{"compound": "ordered BeTe₀.₂₅Se₀.₇₅", "space_group": "I4̄2m, #121", "method": "r²SCAN+rVV10", "crystallographic density Dx [g/cc]": 4.54, "decomposition energy (negative if stable) [meV/atom]": 27, "E_coh [eV atom⁻¹]": 4.07}
{"compound": "CuCdBS₃ (010)", "space_group": "Cc, #9", "method": "r²SCAN+rVV10", "E_surf [J m-2]": 0.48}
{"compound": "KCu₂ScB₂S₆", "space_group": "P3̄, #147", "method": "HSE06", "calculated electronic band gap [eV]": 2.77}
{"compound": "YAl", "space_group": "Cmcm, #63", "method": "r²SCAN", "remark": "the magnetic order is undecided", "net magnetization [μB/atom]": 0.20}
{"compound": "Co₃RuSi₄", "space_group": "R3, #146", "method": "r²SCAN", "atomic volume [Å³ per atom]": 11.3}
{"compound": "Ac2Cd3Al5", "space_group": "P-4m2", "system": "spin-orbit: if heavy", "method": "the Boltzmann equation for a metal (on r²SCAN's electron-phonon coupling, with PBEsol's spin-orbit correction)", "r2SCAN electron-phonon resistivity at room temperature, SOC-corrected where applicable [micro-ohm cm]": 22.87, "r2SCAN electron-phonon resistivity at room temperature in the lowest-resistivity direction, including any SOC correction [micro-ohm cm]": 18.84, "ratio of worst-direction to best-direction resistivity in r2SCAN, after any SOC correction": 2.12, "electronic mean free path ℓ at room temperature from r²SCAN, with any spin–orbit coupling correction included [nm]": 13.4, "Drude scattering time τ at room temperature [fs]": 16.5, "electrical resistivity of a square nanowire 8 nm wide at room temperature (r2SCAN, with any SOC correction) [micro-ohm cm]": 49.1}
{"compound": "rhenium triboride (101̄1)", "space_group": "P6̄m2, #187", "method": "r²SCAN", "E_surf [J m-2]": 3.57}
{"compound": "Co₃NiSi₄ (112̄3)", "space_group": "R3, #146", "system": "spin-restricted", "method": "r²SCAN", "E_surf [J m-2]": 1.83}